First-principles data

Hf2Si2O5N2 in the amorphous state, reaction Hf-N + H2 → Hf-H + H-N of one molecule with one Hf-N bond, attack at Hf with 3 O and 4 N nearest neighbors, breaking a typical 2.22 Å bond to N, which has 4 Hf neighbors and bond angles of 94°, 112° and 113° with that bond by rev-vdW-DF2 on r2SCAN+rVV10 geometries (remark: barely checked against measurements; a learned potential made the glass; other bonds change too; probably about 0.2 eV too low, to judge by coupled cluster on molecules; the search is unsure in glasses with a metal; the attacked bond doesn't fully break) -> activation barrier (from the molecule's lowest state beside the bond) 2.09 eV
SiO2 on 3C-SiC(001), O atom (bonded to 2 Si at 1.62 Å with an angle of 139°; 5.5 Å into the amorphous SiO2 from the interface) in a stack by r2SCAN ΔSCF on HSE06 geometries (remark: atoms' shifts narrowly missed their lab check; one small model of the interface) -> core-level O 1s binding-energy shift (relative to the mean line inside the amorphous SiO2) -0.11 eV
diamond (Fd-3m) with 1.56% of the C atoms replaced by Tl (2.8×10²¹ cm⁻³), periodic dopants in the neutral charge state, lattice vectors of the r2SCAN-relaxed undoped host, spin-orbit effects omitted by TASK on r2SCAN geometries (remark: not checked against measurements) -> theoretical band gap of the undoped host 4.302 eV
β-Si3N4(0001) with respective NH2 and NH surface densities of 6.0 and 6.0 nm⁻², reaction N-H* + SiMe2Cl2 → N-SiMe2Cl* + HCl (first ligand exchange), in-plane supercell area of 1.50 nm² by RPBE//r2SCAN+rVV10 (remark: r2SCAN+rVV10 missed its lab check on barriers; other bonds change too) -> reverse barrier (from the adsorbed products) 1.22 eV, overall barrier (largest rise from any state to a later one, desorption included) 1.43 eV
gaseous Mg(OH)(dmap), name: (1-dimethylamino-2-propoxo)(hydroxo)magnesium by G0W0@ωB97X-D3(BJ)//ωB97X-D3(BJ) (remark: not checked against measurements) -> binding energy of occupied level 20 (counted from the highest, with levels of like energy grouped) 23.8 eV, binding energy of occupied level 21 (counted from the highest, with levels of like energy grouped) 24.1 eV, binding energy of occupied level 22 (counted from the highest, with levels of like energy grouped) 28.5 eV, binding energy of occupied level 23 (counted from the highest, with levels of like energy grouped) 28.8 eV, binding energy of occupied level 24 (counted from the highest, with levels of like energy grouped) 29.7 eV
hydroxylated monoclinic ZrO2(001) with a bridging OH coverage of 7.5 per nm², in which 1.9 OH per nm² have been replaced by F, reaction OH(surface) + 1/2 F2(g) → F(surface) + 1/2 O2(g) + 1/2 H2(g), surface area of 1.07 nm² per cell by HSE06//r2SCAN+rVV10 (remark: not checked against measurements) -> mean reaction energy (from zero up to this coverage) -0.80 eV
Mo(110), with half a layer of O in threefold hollows (2×1), C atom (in C4H10N; bonded to 2 H, N and C; one of 2 alike) of reacted Hf(NEt2)4 (split into C12H30HfN3 (on O) and C4H10N (on Mo)), coverage 0.55 per nm² by r2SCAN ΔSCF on r2SCAN+rVV10 geometries (remark: its lab check passed, but had no case like this; other products may be lower) -> core-level C 1s binding energy (from the Fermi level, calibrated to one measured line) 285.14 eV
Si0.5Ge0.5(100) with each Si–Ge dimer capped by OH at Si and H at Ge, alternating sides along the row, etch step (*Ge)2(*GeH)Si(OH) + H2O(g) + H2O(g) → (*Ge)(*GeH)Si(OH)2 + *GeH + H2O(g) (H2O breaking the Si-Ge back bond, with a second H2O as the proton's relay), reacting Si: initial d(Si-O) = 1.66 Å, d(Si-Ge) = 2.39, 2.39, 2.46 Å, 2.39 Å bond broken, 1.22 nm² supercell by HSE06-D3(BJ)//r2SCAN+rVV10 (remark: not checked against measurements; one random arrangement of the alloy) -> co-adsorption energy of both molecules before reaction (negative if bound) -1.26 eV, reaction energy (from the separated reactants to the separated products) -0.26 eV, reaction energy (from the separated reactants to the separated products, at the best site found) -0.35 eV, reaction energy (from the separated reactants to the adsorbed products, before desorption) -0.74 eV, desorption energy of the gaseous product 0.48 eV
a shorted capacitor of polar (Pca21) Hf0.5Zr0.5O2 (001) between Mo(110) electrodes, 8 cation planes thick, ordered alloy, bcc Mo strained to fit the film, abrupt single-domain model, polarization counted from cubic fluorite, polarized from bottom to top, with one added O atom between cation planes 3 and 4 from the bottom, one per 79 Å², neutral cell by PBEsol on r2SCAN+rVV10 geometries (remark: not checked against measurements) -> formation energy of the added O (relative to O2 at 0 K, uncorrected) 1.29 eV
InGaZnO4 (R3m) with Ta on 4% of the Ga sites (4.9×10²⁰ cm⁻³), crystal with Ga and Zn in separate layers, periodic array of neutral dopants, at the undoped r2SCAN lattice, no spin-orbit coupling by LAK on r2SCAN geometries (remark: not checked against measurements) -> Fermi level above the conduction band edge (undoped host with as many electrons in jellium) 1.109 eV
monoclinic HfO2, Si–Sn defect pair (Si_Hf–Sn_Hf), lowest-energy configuration for each charge state by HSE06 (remark: the supercell may bias an open shell's anisotropy; not checked against measurements) -> slope of the formation energy with tensile biaxial strain in the (001) plane (charge +1, Fermi level at the valence band top) 120 meV/%, slope of the formation energy with tensile strain under uniaxial stress along [100] (charge +1, Fermi level at the valence band top) 48 meV/%
amorphous mixed oxide of indium, gallium and zinc in the atomic proportions 2:1:1, nearest metal to an H on metal at an O vacancy holding one H (charge +1) by HSE06 ΔSCF on r2SCAN geometries (remark: not checked against measurements; a learned potential made the glass; without the cell's charged background, about 0.2 eV higher per unit of positive charge; some sites include a lasting rearrangement of the glass) -> core-level In 3d binding-energy shift (relative to its element's mean in the defect-free film, mean over 9 sites where that is In) 0.14 eV, core-level In 3d binding-energy shift (relative to its element's mean in the defect-free film, lowest of 9 sites where that is In) -0.27 eV, core-level In 3d binding-energy shift (relative to its element's mean in the defect-free film, highest of 9 sites where that is In) 0.37 eV, core-level In 3d binding-energy shift (relative to its element's mean in the defect-free film, mean over the 6 sites where it's bonded to 4 O and 1 H) 0.18 eV, core-level In 3d binding-energy shift (relative to its element's mean in the defect-free film, mean over the 3 sites where it's bonded to 5 O and 1 H) 0.06 eV, core-level Zn 2p binding-energy shift (relative to its element's mean in the defect-free film, mean over 7 sites where that is Zn) 0.43 eV
otherwise clean InN(11-20) surface, reaction H2(g) + C2H5* → H* + C2H6(g) (exchange with a surface group; the molecule's H atom bonds to the surface group's C atom, and the rest of the molecule stays on the surface) at a surface In atom, co-adsorbed H on an adjacent N, slab supercell with 1.40 nm² surface area per side by RPBE//r2SCAN+rVV10 (remark: not checked against measurements) -> adsorption energy before reaction (negative if bound) 0.07 eV, reaction energy (from the separated reactants to the separated products) -0.50 eV, reaction energy (from the separated reactants to the adsorbed products, before desorption) -0.25 eV, desorption energy of the gaseous product -0.24 eV
wurtzite-structure Zn0.67Mg0.33O with 4.17% cation-site occupancy by lanthanum and 2.08% charge-compensating metal-site vacancies, unstressed, one Zn29Mg16La2O48 SQS, uniform polarity inversion across the flat-layer hexagonal state by HSE06 on r2SCAN+rVV10 geometries (remark: not checked against measurements) -> switching barrier 54.8 meV per formula unit
hydroxylated MgO(111) at a bridging-OH coverage of 13.1 per nm², band of the bend of OH bonded to three Mg (the highest in wavenumber of 4 such; one mode per cell) at the reacting site after the step O-H* + Hf(NMe2)4 → O-Hf(NMe2)3* + HNMe2, in-plane cell area of 0.9 nm² by rev-vdW-DF2 (remark: such values missed their lab check in r2SCAN+rVV10; the product may have lower forms) -> harmonic wavenumber 887 cm-1
bare Ir(100) following bromine adsorption, 13.6 × 10¹⁴ cm⁻² Br added, reaction Br(g) → Br(surface), surface area of 1.18 nm² per cell by r2SCAN+rVV10 (remark: this method missed its lab check; a rebuilt layer, which a real surface needn't reach) -> mean reaction energy (from zero up to this coverage) -2.52 eV
hydroxylated wurtzite ZnO(0001), with 5.6 bridging OH per nm², surface Zn atom (bonded to 3 O, and to O of the adsorbate; 1.3 Å below the adsorbate-free surface's top heavy atom) beside the adsorbed product of the step O-SnMe3* + H2O → O-SnMe2(OH)* + CH4 (earlier: SnMe4 binds at O-H and loses Me as CH4), coverage 0.92 per nm² by r2SCAN ΔSCF on r2SCAN+rVV10 geometries (remark: its lab check passed, but had no case like this; the slab has an unscreened polarization field; the slab's own field lowers the top's lines by roughly 0.2 eV against the substrate's; the product may have lower forms) -> core-level Zn 2p3/2 binding-energy shift (relative to the substrate's own line) 0.09 eV, initial-state part of the Zn 2p3/2 shift (relative to the substrate's own line) -0.04 eV
C_O-H complex near the a-HfO2/a-InGa3Zn2O8 interface, 1.9 angstroms inside the InGa3Zn2O8 (amorphous) from interface 1 by HSE06 (remark: one site in one model; a metastable level; the glass itself may hold the carrier; this method missed its lab check) -> transition level above valence band of amorphous InGa3Zn2O8 (0/-1) 2.25 eV
B2Nb (space group P6/mmm, no. 191), V_Nb–F complex, 1 B neighboring F, with off-lattice displacement of host B by r2SCAN (remark: the real crystal is probably full of vacancies, unlike this ideal one) -> vibrational energy ħω of F in the fixed host (lowest of three modes) 48 meV, vibrational energy ħω of F in the fixed host (middle of three modes) 50 meV, vibrational energy ħω of F in the fixed host (highest of three modes) 87 meV
NV2 (space group P-31m, no. 162), Ag interstitial defect (Ag_i) by r2SCAN -> Bader charge of Ag -1.10 e, magnetic moment of Ag 0 μB, relaxation volume 21.3 Å³, shortest Ag-V distance 2.30 Å
grain boundary diffusion of B along the Σ7 (321)[-111] symmetric tilt boundary in fcc Rh by r2SCAN (remark: this method missed its lab check) -> migration barrier of the interstitial B (along [-111]) 1.10 eV, migration barrier of the interstitial B (along [1-45]) 1.69 eV
H3PO4-induced splitting of SiF3-N(CH3)2 (SiCN model cluster) at its Si–N bond under aqueous conditions, extra explicit waters: 3, etchant: 1 M, mechanism: associative, path: alternative to the lowest found by ωB97M-V/C-PCM//B3LYP-D4 (remark: this method missed its lab check; ωB97M-V's Si-N barriers are far below those from measured etch rates) -> Gibbs energy barrier at 25 °C (largest rise from the reactants or any minimum reached first) 77.3 kJ/mol
amorphous mixed oxide of indium, gallium and zinc in the atomic proportions 1:3:6, O atom (bonded to 1 In, 1 Ga and 1 Zn; 3.18 Å from the defect) at an O vacancy holding one H (charge -1; as H on metal; the missing O was bonded to 1 Ga and 3 Zn; nearest metals Zn at 1.5 Å, Ga at 1.7 Å, Zn at 2.0 Å, Zn at 2.3 Å and Ga at 3.4 Å) by r2SCAN (remark: not checked against measurements; a learned potential made the glass; metals trap two of the electrons, and in HSE06 such forms are almost never as stable as charge +1; without the cell's charged background, about 0.2 eV higher per unit of positive charge; with the core hole its sign may differ) -> initial-state O 1s binding-energy shift (relative to its element's mean in the defect-free film) -0.71 eV, initial-state O 1s binding-energy shift (relative to the same atom without the defect) -0.39 eV
wurtzite AlN (space group P63mc), B on Al's site next to Zr on Al's site, in its lowest form at each charge by HSE06 (remark: not checked against measurements) -> change in formation energy at a hydrostatic volume change of -1.5% (charge 0) -24 meV, change in formation energy at a hydrostatic volume change of +1.5% (charge 0) 23 meV, change in formation energy at -2% biaxial strain in the (001) plane (charge 0) 114 meV, change in formation energy at +2% biaxial strain in the (001) plane (charge 0) -130 meV, change in formation energy at -1% strain under uniaxial stress along [100] in the most favourable orientation (charge 0) 1 meV, change in formation energy at +1% strain under uniaxial stress along [100] in the most favourable orientation (charge 0) -56 meV
α-cristobalite SiO2(101) slab bearing 4.9 single silanols (≡Si-OH) per square nanometer of surface, band of the skeletal bend at C bonded to O and Ru (mixed with the skeletal bend at Ru bonded to seven C and O; the 3rd highest in wavenumber of 3 such; one mode per cell) at the reacting site before the step O-Ru(C5H5)(CO)2* + H2O → O-Ru(OH)(CO)2* + CpH (earlier: RuCpEt(CO)2 binds at O-H and loses Et as C2H6), in-plane cell area of 1.6 nm² by r2SCAN+rVV10 (remark: such values missed their lab check in r2SCAN+rVV10) -> harmonic wavenumber 452 cm-1, harmonic wavenumber with D in place of H 452 cm-1
amorphous In-Zn oxide (In:Zn = 2:1), In atom (neighbours O at 2.12, 2.16, 2.16 and 2.20 Å; H at 1.82 Å; nearest metal In at 3.24 Å; 1.82 Å from the defect) at an O vacancy holding two H (charge 0; as two H on metals; the missing O was bonded to 4 In; nearest metals In at 1.7 Å, In at 2.4 Å, In at 2.4 Å, In at 2.8 Å and Zn at 3.7 Å) by LAK ΔSCF on r2SCAN geometries (remark: not checked against measurements; a learned potential made the glass; includes a lasting rearrangement of the glass) -> core-level In 3d binding-energy shift (relative to its element's mean in the defect-free film) 0.09 eV
aqueous conversion of [Co(C6H4O7)(H2O)3]⁻ (octahedral, singlet, ligand bound by 1 alcohol O and 2 carboxyl O) to [Co(C6H5O7)(OH)(H2O)2]⁻ (octahedral, quintet, ligand bound by 1 alcohol O and 2 carboxyl O, protonated at carboxyl O), balanced by liquid water; ligand, in any protonation state: citrate by r2SCAN-D4/SMD//B3LYP-D4 with no outer waters (remark: not checked against measurements) -> standard Gibbs energy change at 25 °C 25.3 kJ/mol
interstitial H inside the layer of free-standing monolayer GaSe by r2SCAN+rVV10 (remark: not checked against measurements) -> formation energy when neutral (from H2 gas) 1.56 eV
interstitial H in non-crystalline In-Si oxide of metal ratio In:Si = 5:1, avg. over sites by DD-PBE0 (remark: a learned potential made the glass; leaves out levels buried in the valence band, so may be too shallow) -> filled Kohn-Sham level of H relative to the conduction band minimum (charge -1) -2.88 eV
gaseous SeCl(NEt2), name: chloro(diethylamido)selenium by binary-encounter-Bethe (BEB) theory on Hartree-Fock orbitals with an ωB97M-V threshold (remark: not checked against measurements) -> electron energy at the peak of the ionization cross section 72 eV
indium gallium oxide (amorphous, 3 In per 1 Ga), In atom (bonded to 6 O; 3.28 Å from the defect) at interstitial H (charge -1; as H on metal; nearest metals Ga at 1.7 Å, In at 2.3 Å, Ga at 2.9 Å, Ga at 3.2 Å and In at 3.3 Å) by HSE06 on r2SCAN geometries (remark: such values missed their lab check, which had only other elements; a learned potential made the glass; usually not the lowest form at this charge) -> quadrupole coupling C_Q of ¹¹⁵In 203 MHz
amorphous In-Ga-Zn oxide (In:Ga:Zn = 1:2:1), O atom (bonded to 1 In and 2 Ga; to 3 Ga without the defect; 3.32 Å from the defect) at an O vacancy (charge 0; the missing O was bonded to 1 In and 2 Ga; nearest metals Ga at 1.4 Å, Ga at 1.5 Å, In at 3.3 Å, In at 3.4 Å and Ga at 3.5 Å) by r2SCAN (remark: not checked against measurements; a learned potential made the glass; includes a lasting rearrangement of the glass; with the core hole its sign may differ) -> initial-state O 1s binding-energy shift (relative to its element's mean in the defect-free film) -0.26 eV, initial-state O 1s binding-energy shift (relative to the same atom without the defect) -0.32 eV